{"compound": "CaLa2Ta2N6", "space_group": "I4/mmm", "method": "r2SCAN meta-GGA", "La quadrupolar coupling constant C_Q (absolute value) [MHz]": 70.8, "highest nuclear quadrupole resonance frequency of lanthanum [MHz]": 15.2, "Ta-site V_zz [×10²¹ V/m²]": 55.6, "electric field gradient asymmetry η at the tantalum nucleus": 0.00, "Ta quadrupolar coupling constant C_Q (absolute value) [MHz]": 4262, "highest nuclear quadrupole resonance frequency of tantalum [MHz]": 913}
{"compound": "tetragonal Al5Ir4Ti", "space_group": "P4/mmm, no. 123", "method": "r2SCAN meta-GGA", "total DOS at the Fermi energy calculated with SOC [per eV per atom]": 0.21, "E_coh with spin-orbit coupling [eV/atom]": 5.71}
{"compound": "orthorhombic PSc2Si", "space_group": "Cmcm, no. 63", "method": "r2SCAN meta-GGA", "elastic stiffness constant C44 [GPa]": 45.8, "elastic stiffness constant C55 [GPa]": 105, "elastic stiffness constant C66 [GPa]": 60.3}
{"compound": "hexagonal CdOPbS", "space_group": "P63mc, no. 186", "method": "r2SCAN meta-GGA", "minimum cadmium–oxygen bond distance d_min [Å]": 2.16, "minimum lead–oxygen bond distance d_min [Å]": 2.44, "minimum cadmium–sulfur bond distance d_min [Å]": 2.53}
{"compound": "C11H12N2OS", "space_group": "P-1", "method": "HSE06 hybrid DFT", "calculated direct band gap [eV]": 4.27, "calculated band-gap energy (incl. SOC) [eV]": 4.22}
{"compound": "orthorhombic potassium manganese chloride (KMnCl3)", "space_group": "Pnma, no. 62", "method": "r2SCAN+U", "elastic stiffness constant C11 [GPa]": 54.4, "elastic stiffness constant C12 [GPa]": 24.5, "elastic stiffness constant C13 [GPa]": 25.7, "elastic stiffness constant C22 [GPa]": 55.3, "elastic stiffness constant C23 [GPa]": 24.7, "elastic stiffness constant C33 [GPa]": 46.5}
{"compound": "Ruddlesden-Popper F7K3Zn2", "method": "r2SCAN shifted to the HSE06 gap", "refractive index n (λ → ∞)": 1.45, "electronic contribution to the dielectric constant": 2.10, "refractive index n (λ = 589 nm)": 1.46, "optical birefringence (λ → ∞)": 0.000, "optical birefringence at 589 nm": 0.000, "Abbe's number": 98}
{"compound": "tetragonal Ce2O2Sb", "space_group": "I4/mmm, no. 139", "system": "Mössbauer signal from 121Sb nuclei", "method": "r2SCAN meta-GGA", "δ_IS (Sb, rel. to InSb) [mm/s]": 0.43, "signed quadrupole coupling constant (QCC) of Sb [mm/s]": 6.91, "Sb-site V_zz [×10²¹ V/m²]": -15.8, "electric field gradient asymmetry η at the antimony nucleus": 0.90}
{"compound": "monoclinic FeNiO6Si2", "space_group": "C2/c, no. 15", "method": "r2SCAN+U", "calculated direct band gap [eV]": 3.19}
{"compound": "cubic GaZr3", "space_group": "Pm-3n, no. 223", "method": "r2SCAN meta-GGA", "reflectance at a wavelength of 450 nm [%]": 61, "reflectance at a wavelength of 550 nm [%]": 60, "reflectance at a wavelength of 633 nm [%]": 61, "reflectance at a wavelength of 650 nm [%]": 61}
{"compound": "tetragonal Ge2IrLaPd", "space_group": "P4/nmm, no. 129", "method": "r2SCAN meta-GGA", "volume per atom [Å³ per atom]": 19.0}
{"compound": "C16H15NO8", "space_group": "P-1", "method": "r2SCAN+rVV10", "mean Bader basin volume V_Bader of C [Å3]": 8.9, "mean Bader basin volume V_Bader of H [Å3]": 4.4, "mean Bader basin volume V_Bader of O [Å3]": 15.9, "mean Bader basin volume V_Bader of N [Å3]": 14.1}